Simulation summary

With B3LYP-D4/C-PCM, we obtain for the first transition state in the aqueous cleavage of the Si-O bond of Si(OH)2-O in the ring Si(OH)2O(Si(OH)2O) (a cluster model of strained SiO2) by water (3 further explicit waters, in pure water, associative path; at this point: Si-O forms) a length of the Si–O bond to the leaving group of 1.704 Å, a magnitude of the unstable-mode frequency of 37 cm⁻¹, a bond-forming Si–O distance of 2.647 Å and an attack angle relative to the bond to the leaving group of 167 °.
With r²SCAN, we obtain for A15 Zr$_{3}$Au (after r2SCAN structural relaxation) a specific Sharvin conductance, (001) plane of 0.513 ×10¹⁵ S/m², a specific Sharvin conductance, (110) plane of 0.548 ×10¹⁵ S/m² and a specific Sharvin conductance, (111) plane of 0.563 ×10¹⁵ S/m².
Calculations on the gas-phase reaction SiH3(NEtMe) → SiH2 + HNEtMe with ωB97M(2)//PBE0-D3(BJ) (remark: not checked against measurements) yield a ΔH^‡(298 K), single step of 276.9 kJ/mol.
With LAK + Landauer transport, we obtain for Al at the (11$\bar{2}$1)[1$\bar{1}$00] symmetric tilt grain boundary in hcp Ru (Ru-site substitution, solute areal density 1.19 nm⁻²) (remark: the same calculation in r2SCAN missed its lab check on pure metals' clean boundaries; may not be converged) a solute contribution to the specific grain boundary resistance of 0.092 fΩ m², a resistance–area product (RA) of 0.489 fΩ m², an electron reflection coefficient R (mean) of 43.4 % and a Landauer conductance per unit cross-sectional area of 0.8875 ×10¹⁵ S/m².
With GGA-PBEsol, we obtain for F solute at the fcc Rh Σ7 (321)[$\bar{1}$11] STGB (solute coverage 1.23 atoms/nm²) (remark: the same calculation in r2SCAN missed its lab check) a most negative segregation energy among the sites, from the most stable site in bulk Rh (negative = attractive) of -1.46 eV.
With r²SCAN+rVV10, we obtain for a free-standing (112) film of 3 cation layers cut from tetragonal (P42/nmc) ZrO2 (indexed on a 3.6 × 3.6 × 5.2 Å cell, bare, held to its symmetry) (remark: not checked against measurements; keeps its phase only while its symmetry is held) a cation-plane spacing d(1–2), numbered from the outermost plane, mean of top and bottom of 1.703 Å.
Calculations on gaseous SiPh(OMe)2⁻ (anion of: dimethoxo(phenyl)silicon) with ωB97M-V//ωB97X-D3(BJ) yield a spin multiplicity of the ground state of 1.
Calculations on O interstitial in amorphous InGaZnO$_{4}$ (cooling rate 270 K/ps) (at a site where it rests at charge 0 as a peroxide ion, with O bonded to Zn at 2.00 Å, In at 2.07 Å, Ga at 2.30 Å, and O bonded to Ga at 1.95 Å, In at 2.31 Å, In at 2.56 Å) with DD-PBE0 (remark: a learned potential made the glass; not checked against measurements, and a related check on crystals missed; a single hole may be bound too weakly; one site in one model; includes a lasting rearrangement of the glass) yield a (2−/1−) charge transition level below the CBM of 1.68 eV and a (2−/1−) charge transition level above the VBM of 1.90 eV.
Calculations on the reaction O-H* + AlEt3 → O-AlEt2* + C2H6 (first ligand exchange) on hydroxylated monoclinic HfO2(-111), with 2.3 terminal OH and 2.3 bridging OH per nm² (1.31 nm² cell) with RPBE//r²SCAN+rVV10 (remark: not checked against measurements; includes a rearrangement after desorption; other bonds change too) yield a product desorption energy of -0.62 eV.
With RPBE on r²SCAN+rVV10 geometries, we obtain for a shorted capacitor of polar (Pca21) HfO2 (001) between LaO-ended LaNiO3(001) electrodes (8 cation planes thick, cubic perovskite LaNiO3 strained to fit the film, abrupt single-domain model, polarization counted from cubic fluorite) (remark: the same calculation in r2SCAN+rVV10 missed its lab check; the electrode is strained by up to 6.6%; an electrode reconstructed; includes any change in the interface's bonding) a Δφ$_{Bn}$ on switching P from pointing toward the electrode to pointing away from it of 0.28 eV.
With r²SCAN + transition-state theory, we obtain for H interstitial in amorphous In-Zn-O (In:Zn = 1:1) (162-atom supercell, sample 4) (remark: a learned potential made the glass; the activation energy is too high, to judge by measurements; corrected for the glass's own relaxation) a diffusion activation energy of the defect (charge state +1, 100–400 °C) of 1.45 eV and a log10 of the Arrhenius prefactor of the diffusivity in cm²/s for charge +1 between 100 and 400 °C of -1.8.
With r²SCAN, we obtain for amorphous Ga$_{2}$O$_{3}$ with one added Ru atom (charge +4, Fermi level at the gap centre, ⟨lowest-energy site⟩ averaged over the simulation cells) (remark: not checked against measurements; a learned potential made the glass) a solution energy relative to bulk Ru of 0.80 eV and a solution energy (atomic Ru reference) of -5.47 eV.
With r²SCAN, we obtain for thorium at the Σ9 (114)[1$\bar{1}$0] symmetric tilt grain boundary in fcc iridium (solute swapped for an Ir atom 1.8 Å from the plane of the boundary, one per 1.25 nm² of boundary area) (remark: this method missed its lab check) a ΔE$_{seg}$ (bulk Ir substitutional reference, negative = exothermic segregation) of -2.56 eV.
With B2GP-PLYP-D3(BJ)//ωB97X-D3(BJ), we obtain for the gas-phase dissociation GaMeBr → GaBr + CH3 (remark: not checked against measurements) a bond dissociation energy at 0 K of 0.84 eV.
With rev-vdW-DF2, we obtain for surface-bound Al(C$_{2}$H$_{5}$)$_{3}$Br on aluminum-terminated Al$_{3}$Ti(110) a net Bader charge of the adsorbate of -0.87 e, a work function shift on adsorption at 1 adsorbate per 1.4 nm² of 0.30 eV and a highest-frequency harmonic mode of the adsorbate of 2999 cm⁻¹.
With harmonic transition-state theory on RPBE//rev-vdW-DF2, we obtain for the reaction AlCpCl* → Al(Cp)* + Cl* on Al/Rh-terminated RhAl(110) a lg(k$_{fwd}$/s⁻¹) at 200 °C of 11.6, a lg(k$_{fwd}$/s⁻¹) at 300 °C of 12.1, a lg(k$_{fwd}$/s⁻¹) at 400 °C of 12.4 and a base-10 logarithm of the per-site reverse rate constant in s⁻¹ at 300 °C and unit coverages of 8.6.